DFT results

Formula, Space group, Case, Theory, Remark, Result
CaHgO2, R-3m, "(11-20) surface, 7.1 Å film", HSE06, -, mean distance to the nearest neighbour 2.032 Å; distance between the film's outermost nuclei 5.444 Å; shortest distance between two atoms 1.947 Å
LaScAgGa, -, "(110) film, about 13 Å thick", MS-PBEl, -, work function 3.02 eV
InMg7, "C2/m, #12", "neutral antisite indium on the magnesium sublattice (InMg) (next to 12 Mg), 32-atom simulation cell, In-rich chemical potentials", r²SCAN+SOC, doubtful: it includes the strain energy of another functional's geometry, formation energy -0.46 eV
TaCoP, Pnma, -, r²SCAN, -, volume 12.5 Å³/atom
(100) Mo3W6Nb2 surface, "C2/m, #12", 14.2 Å thick film, r²SCAN+SOC, -, work function 4.24 eV
Sn2Ru, "I4/mcm, #140", "substitutional cadmium impurity at the ruthenium site (CdRu), 1/8 substitution", PET-OMat-S (machine-learned potential), -, substitution energy 0.55 eV
K4RuN6O12, R-3, "neutral K vacancy (site 1 of 2), 46-atom cell", revTPSS, doubtful, net spin moment of the cell 0.314 μB; largest spin moment on one atom 0.288 μB
Hf2BiNaO6, "R3, #146", "neutral interstitial hydrogen atom (H_i), supercell of 40 atoms", HSE06, -, computed widest gap near the Fermi level 2.354 eV; computed gap between filled and empty levels 1.259 eV; net spin moment of the cell 1 μB; largest spin moment on one atom 0.226 μB
Rh6SrGeAs3, "P-6m2, #187", "substitutional tin impurity at the arsenic site (SnAs), 1/9 substitution", optB88-vdW, -, density of states within about 0.4 eV of the Fermi level 0.468 states/eV per atom
Ru2SrBaO6, "I-42m, #121", -, PBEsol, -, density of states within about 0.2 eV of the Fermi level 0.532 states/eV per atom; spin polarisation near the Fermi level -11.61 %; largest spin moment on one atom 0.929 μB
rhombohedral HoOF, -, -, HSE03, -, computed band gap 6.01 eV
ordered MgAs0.5Sb1.5, "Cmc2_1, #36", -, LDA, -, volume 31.7 Å³/atom